First-principles data

compound  system  theory  remark  orders of magnitude by which uptake on W(110) is faster than on Si3N4 at 150 °C  orders of magnitude by which uptake on W(110) is faster than on Si3N4 at 250 °C  orders of magnitude by which uptake on W(110) is faster than on Si3N4 at 350 °C
adsorbate-free W(110) against non-crystalline Si3N4 with 4.3 NH2 and 4.3 NH per square nanometre  initial uptake of tricarbonyl(cycloheptatriene)molybdenum after the inhibitor aniline (100 Pa; a layer with a one-molecule gap in each cell wherever it stays), p_precursor = 10 Pa  transition-state theory on optB88-vdW//r2SCAN+rVV10 (no better than guessing on published processes)  r2SCAN+rVV10 missed its lab check on sticking probabilities; first steps on ideal surfaces, not a film's selectivity; one patch of a glass that a learned potential made; the slab has a lower form; this approach missed its lab check on selectivity; uptake on W(110) may be too high  12.3  11.0  10.1